ωB97M-V//ωB97X-D3(BJ) predicts that the gas-phase dissociation NHSiMe3⁺ (rearranged) → SiMe3⁺ + NH (parent molecule: trimethylsilylaminyl radical) (remark: not checked against measurements) has an energy of dissociation at 0 K of 4.47 eV.
ωB97M-V//ωB97X-D3(BJ) predicts that the gas-phase dissociation Al(allyl)⁺ (rearranged) → Al⁺ + allyl (remark: not checked against measurements) has an energy of dissociation at 0 K of 0.89 eV.
ωB97M-V//ωB97X-D3(BJ) predicts that the gas-phase dissociation BCl3(PH3)⁺ (in loosely held pieces) → BCl3⁺ + PH3 (remark: not checked against measurements; DFT may falsely share the charge between the ion's pieces) has an energy of dissociation at 0 K of 2.16 eV.
ωB97M-V//ωB97X-D3(BJ) predicts that the gas-phase dissociation FeBr(CO)4⁺ → FeBr(CO)3⁺ + CO (remark: not checked against measurements; far from the other functionals; a ground state's spin is unsure) has an energy of dissociation at 0 K of 0.44 eV.